compound & system & theory & ⟨d(Si-Ge)⟩ to the surface before the kick [Å] & Si–O distance (bond to the surface, before recoil) [Å] & initial Si-H bond length within the group [Å] & Q$_{Bader}$(group) before recoil [e] & average Bader charge on the bonded O neighbours prior to recoil [e] \\
\hline
Si$_{0.5}$Ge$_{0.5}$(100)-2×1:H (one per dimer atom) + O (1.6 per nm²) & recoil ejection of SiH from the surface, collective outward-normal kick to SiH, 2 Si-Ge and 1 Si-O surface bonds, Si 1.36 Å below the highest atom, 1.22 nm² cell, 0 K & r2SCAN & 2.41 & 1.64 & 1.49 & 1.08 & -1.63 \\